First-principles data

Crystal & Space group & Case & Theory & Remark & Substitution energy [eV] \\
\hline
CuAu2Pd5 & Pbam, No. 55 & point defect Li_Pd (site 3 of 3), 1 out of 20 & DFT (PBEsol) & - & -1.02 \\
Cu4ZrMg3 & R-3m, No. 166 & point defect Sc_Zr, 1 out of 4 & r2SCAN+SOC & doubtful: it includes the strain energy of another functional's geometry & -0.25 \\
BiInAu2Ba & I-4m2, No. 119 & point defect Ga_In, 1 out of 5 & optPBE-vdW & - & 0.11 \\
Hg5S2Te3 & F222, No. 22 & point defect Bi_Te (site 1 of 2), 1 out of 9 & hybrid DFT (HSE06) & - & 1.53 \\
Si7C5Ge2 & Imm2, No. 44 & point defect Sn_Ge, 1 out of 4 & hybrid DFT (HSE06) & - & 0.99 \\
Pd7SnP2 & Fmmm & Zn substituting for Pd (12-fold site), 1 in 21 & DFT (r2SCAN) & - & 1.03 \\
Zn6MgTe7 & R3m, No. 160 & point defect Al_Zn (site 5 of 6), 1 out of 18 & DFT (r2SCAN) & doubtful & 1.39 \\
Ba2LaRuO6 & P-1 & Lu substituting for Ba, 1 in 6 & DFT (PBEsol) & not the ground state & -0.50 \\
Zn7BeTe8 & Amm2, No. 38 & point defect Cd_Zn (site 2 of 4), 1 out of 14 & TM & doubtful: it includes the strain energy of another functional's geometry & 0.06 \\
α2-trititanium aluminide & - & point defect Rh_Ti, 1 out of 18 & rev-vdW-DF2 & doubtful: it includes the strain energy of another functional's geometry & -0.58 \\
BeH2O2 & P212121 & Au substituting for Be, 1 in 8 & DFT (PBEsol) & - & 8.26 \\
NbRb2Cl6 & Fm-3m, No. 225 & point defect S_Cl, 1 out of 24 & DFT (PBEsol) & - & 0.69 \\
Al6As5Sb & Pmm2 & Ge substituting for Al (site 1 of 4), 1 in 12 & DFT (LDA) & doubtful: it includes the strain energy of another functional's geometry & 1.47 \\
Sc10Ge4N3 & I4/mmm, No. 139 & point defect S_N (site 1 of 2), 1 out of 6 & optB88-vdW & doubtful: it includes the strain energy of another functional's geometry & 2.65 \\
NbAg3Se2Te2 & Cmm2, No. 35 & point defect Cd_Ag (site 2 of 2), 1 out of 12 & hybrid DFT (HSE06) & doubtful: it includes the strain energy of another functional's geometry & 0.40 \\
lithium sulfate (Li2SO4) & Cmcm, No. 63 & point defect N_O (2-fold site), 1 out of 24 & DFT (LDA) & doubtful: it includes the strain energy of another functional's geometry & 4.91 \\
Pd2BaP4 & I4/mmm, No. 139 & point defect O_P, 1 out of 16 & DFT (r2SCAN) & - & -0.56 \\
Ag2SiS3 & Cmc2_1, No. 36 & point defect Ga_Si, 1 out of 6 & DFT (LDA) & doubtful: it includes the strain energy of another functional's geometry & 0.30 \\
HgZn3S4 & P-43m & Ag substituting for Hg, 1 in 4 & r2SCAN+D3(BJ)-ATM+SOC & - & 1.06 \\
La2AuIn8 & P4/mmm & Ba substituting for La, 1 in 8 & DFT (PBEsol) & - & 0.85 \\
bixbyite lanthanum oxide & - & point defect Sr_La (site 1 of 2), 1 out of 16 & hybrid DFT (HSE06) & doubtful: it includes the strain energy of another functional's geometry & 4.95 \\
Cu4Ni2Ca & I4/mmm, No. 139 & point defect Fe_Ni, 1 out of 8 & DFT (r2SCAN) & - & 0.21 \\
BiNiF5 & C2/c, No. 15 & point defect Sn_Bi, 1 out of 4 & DFT (r2SCAN) & not the ground state & 0.71 \\
Na4GeO4 & P-1 & S substituting for O (site 2 of 4), 1 in 16 & DFT (LDA) & doubtful: it includes the strain energy of another functional's geometry & 2.58 \\
SnPb3Se2Te2 & P1, No. 1 & point defect Bi_Te (next to 4 Pb and 2 Sn), 1 out of 8 & DFT (LDA) & doubtful: it includes the strain energy of another functional's geometry & 1.22 \\
Li2MnBr5 & Cm & Sn substituting for Mn, 1 in 4 & mBEEF & doubtful: it includes the strain energy of another functional's geometry & 0.91 \\
corundum-type indium oxide & R-3c, No. 167 & point defect Au_In, 1 out of 12 & DFT (r2SCAN) & - & 5.79 \\
B2PSb & R3m, No. 160 & point defect As_P (site 2 of 2), 1 out of 18 & PET-MAD-S 1.6 (machine-learned potential) & - & 0.42 \\
diiron boride (Fe2B) & I4/mcm, No. 140 & point defect Ni_Fe, 1 out of 16 & SevenNet-0 (machine-learned potential) & - & 0.37 \\
Cu3Ni4Ti & Fmmm, No. 69 & vanadium incorporated on the Ti sublattice, 1 out of 4 & BEEF-vdW & doubtful: it includes the strain energy of another functional's geometry & 0.89 \\
barium triselenide (BaSe3) & Cmcm, No. 63 & point defect As_Se (5-fold site), 1 out of 24 & DFT (PBEsol) & - & 1.47 \\
PdFr2Se2 & Immm, No. 71 & point defect P_Se, 1 out of 14 & DFT (r2SCAN) & - & 1.62 \\